Calculated properties

Within harmonic transition-state theory on RPBE//rev-vdW-DF2, the loss of one H atom from adsorbed CH2CHCHCH2 to the Ir(111) surface, leaving CH2CHCCH2* and H* is found to have a lg(k_fwd/s⁻¹) at 200 °C of 10.6, a lg(k_fwd/s⁻¹) at 300 °C of 11.1, a lg(k_fwd/s⁻¹) at 400 °C of 11.4, a log10(k_rev/s⁻¹) at 300 °C, per site at unit coverages of 7.4 and a log₁₀ of the surface reaction probability per collision from the gas phase at 300 °C of -0.1.
An ordered monolayer of the thiol C6H5F9S (R-SH → RS* + ½ H2, R = 1H,1H,2H,2H-perfluorohexyl) on bare Ag(111) was studied in rev-vdW-DF2 (remark: not checked against measurements; without the metal adatoms that real thiolates bind; a small difference, which magnifies errors), where its reaction energy ΔEr per molecule inserted into the monolayer (from 2.32 to 2.78 molecules/nm², negative if downhill) equals -1.0 eV and its reaction energy ΔEr per molecule inserted into the monolayer (from 2.78 to 3.47 molecules/nm², negative if downhill) equals -1.1 eV.
An O atom (bonded to 2 In and 2 Zn; 3.59 Å from the defect) at an O vacancy holding two H (charge +2; as one H on metal and a hydroxyl; the missing O was bonded to 3 In and 1 Ga; nearest metals Ga at 1.8 Å, In at 2.3 Å, In at 2.5 Å, In at 2.5 Å and Ga at 3.6 Å) in amorphous In-Ga-Zn oxide (In:Ga:Zn = 2:1:2) was studied in LAK on r2SCAN geometries (remark: such values missed their lab check; a learned potential made the glass; the sign means little, as η is near 1), where its C_Q (e²qQ/h) of ¹⁷O equals 1.94 MHz.
the gas-phase reaction CH3N(CH3)CHCHN(CH3)CH3 → CH3N(CH3)CHCHNCH3 + CH3 was studied in a collision-limit estimate on ωB97M(2)//PBE0-D3(BJ) with Lindemann falloff (remark: not checked against measurements), where its log k upper limit (base 10, k in s⁻¹) at 300 °C and 100 Pa N2 equals -2.9.
A surface O atom (bonded to H and Si, and to Hf of the adsorbate; donating an H bond to O; 0.1 Å below the adsorbate-free surface's top heavy atom) beside the adsorbed product of the step O-H* + HfBr4 → O-HfBr3* + HBr on low-cristobalite SiO2 (101) facet terminated by single silanols at 4.9/nm² (areal coverage of 0.61 per square nanometer) was studied in PBEsol ΔSCF on r2SCAN+rVV10 geometries (remark: its lab check passed, but had no case like this; the product may have lower forms), where its O 1s binding energy (referenced to the vacuum level of the adsorbate-free surface, calibrated to one measured line) equals 539.14 eV and its O 1s core-level shift with respect to the substrate line equals 1.19 eV.
the wet-etch step in which aqueous OH⁻ breaks the Zr-O bond of the ZrO2 cluster model ZrF3-OZr(OH)3 (hydrolysis in 1 M etchant with 3 extra explicit solvent waters) was studied in ωB97M-V/C-PCM//B3LYP-D4 (remark: this method missed its lab check; the change with temperature is unreliable; the metal has fewer neighbors than in many solids, so may react far more easily than its film; the metal may hold too few waters; ωB97M-V's barriers on metals are below measured ones; forms with a further bridge, which can be much lower, were left out), where its log₁₀(k_TST/s⁻¹) per bond (80 °C, [etchant] = 1 M) equals 2.1.
An O atom (bonded to 4 Zn; 3.05 Å from the defect) at an O vacancy holding one H (charge +1; as H on metal; the missing O was bonded to 1 Ga and 2 Zn; nearest metals Zn at 1.9 Å, Ga at 1.9 Å, Zn at 2.3 Å, Zn at 3.5 Å and In at 3.6 Å) in a-InGaZnO (In:Ga:Zn = 1:1:4) was studied in HSE06 on r2SCAN geometries (remark: such values missed their lab check; a learned potential made the glass), where its C_Q (e²qQ/h) of ¹⁷O equals 1.36 MHz.
thermal ALD of Mo on Mo(321) from MoCl4, then SiH4 (doses: 10 Pa for 2 s then 100 Pa for 10 s, with 5 s purges) was studied in a mean-field microkinetic model on r2SCAN+rVV10//rev-vdW-DF2 (worse than guessing on published processes) (remark: this model missed its lab check; every site acts as a step edge in the model; some by-products' volatility is assumed; self-limited growth, with solid Mo5Si3 favoured), where its net Mo loading per cycle at T = 200 °C equals 8.7 atoms/nm².